First-principles data

* Sn3S4Se2 (space group C2/m), sheet, 1 layer: r2SCAN+D3(BJ) formation energy -0.5 eV per atom
* AgAuLa₃ (space group Cmcm): r2SCAN+D3(BJ)-ATM volume 28 Å³ per atom